Formula; Symmetry; Case; Functional; Remark; Result
amorphous Ga2O3; -; "O atom (bonded to 3 Ga; 3.66 Å from the defect) at an O vacancy holding two H (charge +2; as one H on metal and a hydroxyl; the missing O was bonded to 3 Ga; nearest metals Ga at 1.7 Å, Ga at 2.1 Å, Ga at 2.9 Å, Ga at 3.3 Å and Ga at 3.4 Å)"; HSE06 on r²SCAN geometries; "such values missed their lab check; a learned potential made the glass"; quadrupole coupling C_Q of ¹⁷O 7.28 MHz
quartz (SiO2); P3_221; C_Si-S_O pair, charge +1, spin 1/2, about C1 symmetry, nucleus: O with 2 Si at 1.61 to 1.62 Å, 2.96 Å from the atom with the most spin; r²SCAN on HSE06 geometries; in a test radical the isotropic part was over 25% off the all-electron value; "isotropic ¹⁷O hyperfine coupling a -2.25 MHz; axial ¹⁷O hyperfine coupling b (A∥ = a + 2b) -4.58 MHz"
thermal ALD of CuAl2 on Al/Cu-terminated θ-CuAl2(101) from Cu(dmap)2, then AlI3, then H2; -; doses: 10 Pa for 2 s then 100 Pa for 10 s then 100 Pa for 10 s, with 5 s purges, dmap: 1-dimethylamino-2-propoxide; a mean-field microkinetic model on rev-vdW-DF2 (worse than guessing on published processes); "this model missed its lab check; the precursor already loosens a ligand as it lands; the model has no sink for the precursor's carbon, so any that stays limits growth; saturation is unsure, as dense layers rebuild the surface; no growth of CuAl2; that may be false, as this functional puts deposition too far uphill; not yet steady"; "net Al growth per cycle (200 °C) 0.00 atoms/nm²; net Cu growth per cycle (200 °C) 0.12 atoms/nm²"
V_N–H complex near the Al2O3/GaN(0001) interface; -; distance from interface 2 0.9 Å, within GaN, (000-1) N-face in contact with Al2O3; DFT (r2SCAN); "one site in one model; the passivant doesn't stay bonded at the defect; this method missed its lab check"; "N-H bond length (charge state +2) 1.022 Å; harmonic N-H stretch wavenumber (charge state +2) 3360 cm-1; anharmonic N-H stretch wavenumber (charge state +2) 3178 cm-1; harmonic N-D stretch wavenumber (charge state +2) 2455 cm-1; anharmonic N-D stretch wavenumber (charge state +2) 2358 cm-1"
short-circuited capacitor of tetragonal P4mm PbZr0.5Ti0.5O3(001) with Rh-terminated RhAl(001) electrodes; -; 16 cation planes thick, ending in (Zr,Ti)O2 below and PbO above, ordered alloy, CsCl-type RhAl strained to fit the film, abrupt single-domain model; TASK on r²SCAN+rVV10 geometries; "not checked against measurements; the electrode is strained by up to 5.2%; a band edge is near the Fermi level in r2SCAN+rVV10, so carriers may spill into the film"; difference between the polarities in the two interfaces' mean electron barrier (polarized up minus down) 0.54 eV
amorphous 1:2:1 indium-gallium-zinc oxide; -; "O atom (bonded to 2 In and 1 Ga; 3.56 Å from the defect) at interstitial H (charge +1; as a hydroxyl; nearest metals Ga at 2.4 Å, Ga at 2.4 Å, Zn at 2.6 Å, Zn at 2.7 Å and In at 2.8 Å)"; DFT (r2SCAN); "not checked against measurements; a learned potential made the glass; without the cell's charged background, about 0.2 eV higher per unit of positive charge; with the core hole its sign may differ"; "initial-state O 1s binding-energy shift (relative to its element's mean in the defect-free film) -0.16 eV; initial-state O 1s binding-energy shift (relative to the same atom without the defect) 0.08 eV"
hydroxylated monoclinic HfO2(-111), with 2.3 terminal OH, 2.3 bridging OH and 2.3 H2O per nm²; -; "C atom (in C4F5; bonded to C and F, and to O of the surface) of reacted hexafluorobutadiene (split into F (on Hf) and C4F5 (on O)), coverage 0.76 per nm²"; HSE06 ΔSCF on r²SCAN+rVV10 geometries; "not checked against measurements; other products may be lower"; core-level C 1s binding-energy shift (relative to C bonded to 2 F and C in gaseous C4F6) -2.85 eV
rock-salt MgO; -; Ga_Mg-Ga_Mg pair, charge +1, spin 1/2, about C2v symmetry, nucleus: Mg with 6 O at 2.05 to 2.13 Å, 4.32 Å from the atom with the most spin, mean of 2 alike; DD-PBE0 on HSE06 geometries; "this charge is never the stable one; the isotropic part lacks core polarization"; "isotropic ²⁵Mg hyperfine coupling a -6.34 MHz; axial ²⁵Mg hyperfine coupling b (A∥ = a + 2b) -0.31 MHz"
the reaction CO* → C* + O* on Al-terminated Ni2Al3(10-11); -; -; harmonic transition-state theory on r²SCAN+rVV10//rev-vdW-DF2; the same calculation in rev-vdW-DF2 missed its lab check on barriers; "log10 of the forward rate constant in s⁻¹ (200 °C) 6.4; log10 of the forward rate constant in s⁻¹ (300 °C) 7.5; log10 of the forward rate constant in s⁻¹ (400 °C) 8.3; log10 of the backward rate constant in s⁻¹ (300 °C, per site at unit coverages) -15.5; log10 of the reaction probability per collision from the gas (300 °C) 0.0"
NbB2; P6/mmm; vacancy-mediated migration of W, substitutional on the Nb site, paired with V_Nb; DFT (r2SCAN); "this method missed its lab check; the ideal crystal is unstable in this method"; activation energy of diffusion at a fixed vacancy concentration 5.50 eV
Be replacing Ga at the 180° (21-30) DW in wurtzite-phase GaN; -; IDB* structure, kink-kink separation 2.5 cells, kink-mediated wall motion using the existing kinks, defect charge state q = -1, areal density 1/(87 Å²) on the wall; PBEsol on r²SCAN+rVV10 geometries; "not checked against measurements; uncorrected for its images' field, which can attract the wall"; "barrier for the wall to step through the defect (easier direction) 1.057 eV; barrier for the wall to step through the defect (harder direction) 1.058 eV; highest overall climb for the wall to pass the defect (easier direction) 1.222 eV; highest overall climb for the wall to pass the defect (harder direction) 1.222 eV"
amorphous InZnO_x (In/Zn = 1/3); -; "Zn atom (bonded to 4 O; 2.42 Å from the defect) at interstitial H (charge -1; as a hydroxyl; nearest metals Zn at 2.3 Å, Zn at 2.4 Å, Zn at 2.5 Å, Zn at 2.5 Å and Zn at 2.5 Å)"; DFT (r2SCAN); "not checked against measurements; a learned potential made the glass; it may ionize in a larger cell; metals trap two of the electrons, and in HSE06 such forms are almost never as stable as charge +1; without the cell's charged background, about 0.2 eV higher per unit of positive charge; with the core hole its sign may differ"; "initial-state Zn 1s binding-energy shift (relative to its element's mean in the defect-free film) 0.19 eV; initial-state Zn 1s binding-energy shift (relative to the same atom without the defect) 0.34 eV"
the aqueous equilibrium [Hf(H3SiO4)(OH)(H2O)5]²⁺ + H4SiO4 ⇌ [Hf(H3SiO4)2(H2O)6]²⁺; -; ligand, in any protonation state: silicate; ωB97M-V/SMD//B3LYP-D4 with 12 explicit outer waters; not checked against measurements, and ωB97M-V/SMD's mean absolute error on binding constants is 2.5 log units; "log10 of the equilibrium constant at 25 °C 3.3; standard Gibbs energy of reaction at 25 °C -18.8 kJ/mol"
TaC; Fm-3m; Be on C's site, rich limits set by the pure elements or spontaneous vacancies, ignoring other compounds; optB86b-vdW on r²SCAN geometries; not checked against measurements; "solution energy (Ta-rich, Be from bulk Be) 1.26 eV; solution energy (C-rich, Be from bulk Be) 1.85 eV"
pristine (111) facet of Ag; -; ordered monolayer of the alkyne C6H10 (R-C≡CH → RCC* + ½ H2, R = butyl); BEEF-vdW on rev-vdW-DF2 geometries; this kind of calculation missed its lab check; packing density with the lowest energy per molecule (out of 3.97, 4.63 and 5.56) 5.56 molecules/nm²
Si(111), with one OH on each top Si atom; -; ordered monolayer of the silanetriol C4H12O3Si (O-H* + R-Si(OH)3 → O-Si(OH)2R* + H2O, R = butyl); rev-vdW-DF2; "not checked against measurements; the silanes aren't cross-linked; a small difference, which magnifies errors"; reaction energy per added molecule (on going from 3.13 to 3.91 per nm², negative if favourable) -0.9 eV
adsorbed atomic H on Si-terminated NiSi2(111) precovered with 6.9 × 10¹⁴ I atoms/cm²; -; surface cell area 1.15 nm²; rev-vdW-DF2; -; "net Bader charge on the adsorbate -0.58 e; work function change on adsorption -0.01 eV; highest harmonic wavenumber of the adsorbate 2048 cm-1"
initially bare W(110), then modified (added H: 21.2 per nm²); -; recoil ejection of W from the surface, kick along the outward normal to the W atom, which has 10 W-W and 4 W-H bonds to the surface and lies 1.21 Å below the highest atom, 0.85 nm² cell at 0 K, one trajectory after a recoil of 10.82 eV, the departing fragment being the kicked atoms with any ligands that hung on them, less any that have broken away; r²SCAN molecular dynamics; -; "force pulling the departing fragment back (at 16.19 fs) 3.34 eV/Å; force pulling the departing fragment back (at 33.79 fs) 3.72 eV/Å; force pulling the departing fragment back (at 51.39 fs) 3.17 eV/Å; force pulling the departing fragment back (at 73.39 fs) 3.35 eV/Å; force pulling the departing fragment back (at 99.79 fs) 3.38 eV/Å; force pulling the departing fragment back (at 137.19 fs) 3.61 eV/Å"
Mn at the (11-24)[1-100] symmetric tilt grain boundary in hcp Ru; -; substituting for Ru, 3.1 solute atoms per nm²; PBEsol + Landauer transport; "the same calculation in r2SCAN missed its lab check on pure metals' clean boundaries; what a magnetic solute adds depends strongly on the functional; may not be converged"; "specific resistance added to the clean boundary's -0.066 fΩ m²; specific resistance 0.676 fΩ m²; mean electron reflection probability 54.2 %; Landauer conductance per area 0.8023 ×10¹⁵ S/m²"
O3 on GaN(0001) where there are three Cl to every four outermost Ga atoms; -; 0.95 intact molecules per nm²; r²SCAN+rVV10; "distant slab atoms move, so it may depend on the cell's size; the slab has an unscreened polarization field; at best metastable, as a reacted form is lower in r2SCAN+rVV10"; "shortest bond from adsorbate O to surface Ga 1.99 Å; largest change in O-O bond length on adsorption 0.101 Å"
amorphous 1:1:4 indium-gallium-zinc oxide; -; "O atom (bonded to 1 In and 2 Zn; to 2 In and 2 Zn without the defect; 2.76 Å from the defect) at interstitial H (charge +1; as a hydroxyl; nearest metals Zn at 2.4 Å, In at 2.5 Å, Zn at 2.5 Å, In at 2.6 Å and Zn at 2.7 Å)"; DFT (r2SCAN); "not checked against measurements; a learned potential made the glass; includes a lasting rearrangement of the glass; without the cell's charged background, about 0.2 eV higher per unit of positive charge; with the core hole its sign may differ"; "initial-state O 1s binding-energy shift (relative to its element's mean in the defect-free film) -0.10 eV; initial-state O 1s binding-energy shift (relative to the same atom without the defect) 0.08 eV"
B4 ZnO; -; Ni_i defect, at the lowest point of the migration energy curve; DFT (r2SCAN); "a rival form or path lies close; not checked against measurements"; "relaxation volume (charge +2, Fermi level at the valence band top) 12.2 Å³; relaxation volume (charge +2, Fermi level at the conduction band bottom) 15.5 Å³"
amorphous InGaO_x (In/Ga = 1/5); -; 60 Ga atoms, undefected host, quenched structure no. 4; r²SCAN with semicore states; "such values missed their lab check; a learned potential made the glass"; "mean size of the quadrupole coupling C_Q of ⁷¹Ga (over all) 20.2 MHz; mean size of the quadrupole coupling C_Q of ⁷¹Ga (over the 36 bonded to 4 O) 20.8 MHz; mean size of the quadrupole coupling C_Q of ⁷¹Ga (over the 23 bonded to 5 O) 19.8 MHz"
the reaction Ti(N(CH3)2)2Cl2* → Ti(N(CH3)2)Cl2* + N(CH3)2* on Al-terminated Al3Ti(110) precovered with 7.1 CH3 per nm²; -; 1.4 nm² cell; r²SCAN+rVV10//rev-vdW-DF2; "the same calculation in rev-vdW-DF2 missed its lab check on clean surfaces' barriers; the layer has a lower arrangement that the search missed; the layer rearranges into a higher form than its reference, and a lower one may exist; the search may have missed a lower arrangement of the layer; the layer is metastable; only an estimate, as no saddle converged"; energy of the transition state relative to the gas-phase reactant 2.44 eV
Co; P6_3/mmc; freestanding 1.19-nm-thick (0001)-oriented thin film, 6 atomic planes, ordered array of 9.6 H adatoms per nm² on the upper surface; r²SCAN on rescaled PBEsol geometries; -; "largest atomic magnetic moment 1.93 μB; lowest atomic magnetic moment (negative if opposed to the largest) -0.01 μB; net sum of the atomic magnetic moments (per 13-atom cell) 21.98 μB"
amorphous In-Zn oxide (In:Zn = 1:5); -; "In atom (bonded to 5 O; 3.67 Å from the defect) at an O vacancy (charge 0; the missing O was bonded to 2 In and 2 Zn; nearest metals In at 1.2 Å, Zn at 2.0 Å, In at 2.5 Å, Zn at 2.7 Å and Zn at 3.6 Å)"; HSE06 on r²SCAN geometries; "such values missed their lab check, which had only other elements; a learned potential made the glass"; quadrupole coupling C_Q of ¹¹⁵In 350 MHz
tetragonal BaTiO3; -; K_Ba defect; hybrid DFT (HSE06); "the perfect host is probably unstable at 0 K; not checked against measurements"; "highest stable charge 1 e; lowest stable charge -1 e"
β-Si3N4(0001) with 6.0 surface NH2 and 6.0 surface NH species per square nanometre; -; "reaction N-H* + Fe(iPr-amd)2 → N-Fe(iPr-amd)* + HiPr-amd (first ligand exchange; iPr-amd = N,N'-diisopropylacetamidinato), 1.50 nm² surface cell"; transition-state theory on ωB97M-V//r²SCAN+rVV10; "r2SCAN+rVV10 missed its lab check on barriers; the products lie above the transition state"; "log10 of the rate constant of crossing the barrier in s⁻¹ (from the adsorbed state, 100 °C) 7.1; log10 of the rate constant of crossing the barrier in s⁻¹ (from the adsorbed state, 200 °C) 8.3; log10 of the rate constant of crossing the barrier in s⁻¹ (from the adsorbed state, 300 °C) 9.1; log10 of the rate constant of crossing the barrier in s⁻¹ (from the adsorbed state, 400 °C) 9.6"
aqueous cleavage of the Si-Sb bond of Si(OH)3-SbH2 (a cluster model of antimony-doped silicon) by water; -; neat H₂O, associative path, 3 added explicit H₂O; ωB97M-V/C-PCM//B3LYP-D4; this method missed its lab check; Gibbs energy of the product complex relative to the separated reactants (25 °C) -64.7 kJ/mol
gaseous TeCl(NHtBu); -; name: (tert-butylamido)chlorotellurium; G0W0@ωB97X-D3(BJ)//ωB97X-D3(BJ); not checked against measurements; "binding energy of occupied level 2 (counted from the highest, with levels of like energy grouped) 9.6 eV; binding energy of occupied level 3 (counted from the highest, with levels of like energy grouped) 10.9 eV; binding energy of occupied level 4 (counted from the highest, with levels of like energy grouped) 11.6 eV; binding energy of occupied level 5 (counted from the highest, with levels of like energy grouped) 11.9 eV; binding energy of occupied level 6 (counted from the highest, with levels of like energy grouped) 12.2 eV; binding energy of occupied level 7 (counted from the highest, with levels of like energy grouped) 12.6 eV"
rutile TiO2 with 1 Sc for Ti and 1 P for Ti in 16 formula units; -; lowest arrangement found, stress-free, space group Fmm2, the ideal rutile cell's axes a ≤ b; r²SCAN+rVV10; not checked against measurements; "lattice constant a 4.564 Å; lattice constant b 4.564 Å; lattice constant c 2.948 Å; volume per formula unit 30.69 Å³"
reaction Pt(CH3)3(Cp)* → Pt(CH3)3* + (Cp)* on Si-terminated PtSi(011) (axes b < a < c) precovered with 17.7 Pt per nm²; -; surface cell area 1.58 nm²; harmonic transition-state theory on RPBE//rev-vdW-DF2; "an adsorbed state may be short-lived; the barrier may be far too high, as the path may not begin at the reactant's lowest pose; the surface itself rearranges; may be too fast, as any rise to the separated fragments isn't counted"; "log10 of the forward rate constant in s⁻¹ (200 °C) 4.1; log10 of the forward rate constant in s⁻¹ (300 °C) 5.5; log10 of the forward rate constant in s⁻¹ (400 °C) 6.5"